Computed values

At the HSE06 level, Bi1 In4 [P-3m1] (+1.6% uniaxial strain along [1-100]) shows an electronic density of states near the Fermi level (within about 0.2 eV) of 0.378 states/eV per atom, an energy difference ΔE with respect to the unstrained lattice of 0.847 meV atom⁻¹ and a uniaxial tensile stress (negative in compression) of 0.648 GPa.
According to HSE06, hafnium nitride bromide [P4/nmm] has a calculated lowest direct band-gap energy E<sub>dir</sub> of 3.664 eV.
According to SevenNet-0 (machine-learned potential), Cd2 Mg1 O3 S1 Zn1 [Pm] has a volume of 16.4 Å³ per atom.
At the GW (G0W0@HSE06) level, Zn3Se2Te [C222] shows a calculated lowest direct band-gap energy E<sub>dir</sub> of 1.442 eV.
According to PBEsol+SOC, Co2P2O7 [C2/m] has a highest spin moment of any atom of 2.642 μ_B and a largest magnitude of the atomic orbital moment μ<sub>L</sub> of 0.286 μ_B.
According to PBEsol, Ir2 Pb3 Sn1 [Pn-3m] has a volume of 23.4 Å³ per atom.
According to r²SCAN, rock-salt CsF [Fm-3m] has a hole conductivity effective mass (directional harmonic mean) of 1.966 m_0.
According to LDA, Cr1 Mn1 Nb2 [Fm-3m] has an electronic density of states near the Fermi level (within about 0.2 eV) of 0.797 states/eV per atom and an average band velocity magnitude at E<sub>F</sub> of 4.029 10⁵ m/s.